Simulation summary

HSE06 defect energies in mass action run on 4H-SiC, doped with 10^18.8 cm⁻³ Al, grown at 1950 °C with anion share 0.9 and 10^−1 bar of hydrogen (remark: hydrogen from H2 or its compound with the anion, whichever gives it the lower chemical potential; in holes, at the solubility limit) finished: log10 doping limit (cm⁻³) = 18.91
VASP (PBEsol) run on BP, doped with 10^19.05 cm⁻³ Be, grown at 1100 °C with anion share 0.5 (remark: in holes, at the solubility limit) finished: log10 doping limit (cm⁻³) = 19.55
VASP (PBEsol with hybrid band edges) run on Na-doped SnSe (10^20.25 cm⁻³) grown at 495 °C with an anion share of 0.5 (remark: in holes, at the solubility limit) finished: log10 doping limit (cm⁻³) = 19.79
Our DFT code (r2SCAN) run on Si:Ga ([Ga] = 10^19.8 cm⁻³) grown at 650 °C (remark: in holes, at the solubility limit) finished: log10 doping limit (cm⁻³) = 19.54
Our DFT code (r2SCAN) run on SnS, doped with 10^20.1 cm⁻³ Na, grown at 400 °C with anion share 0.9 (remark: in holes, at the solubility limit) finished: log10 doping limit (cm⁻³) = 20.33
VASP (PBEsol with hybrid band edges) run on Ge, doped with 10^19.6 cm⁻³ Ga, grown at 720 °C (remark: in holes, at the solubility limit) finished: log10 doping limit (cm⁻³) = 20.51